Simulation summary

Task: estimate the DFT (r2SCAN) result for BeInF$_3$ (Pnma).
Answer: mean atoms-in-molecules (AIM) charge on Be 1.78 e, mean atoms-in-molecules (AIM) charge on In 0.94 e and mean atoms-in-molecules (AIM) charge on F -0.91 e

Task: estimate the r2SCAN+rVV10 result for Sr$_2$ScGaTe$_5$ (Cmc2$_1$).
Answer: mean atoms-in-molecules (AIM) charge on Sr 1.49 e, mean atoms-in-molecules (AIM) charge on Sc 1.71 e, mean atoms-in-molecules (AIM) charge on Ga 0.67 e and mean atoms-in-molecules (AIM) charge on Te -1.07 e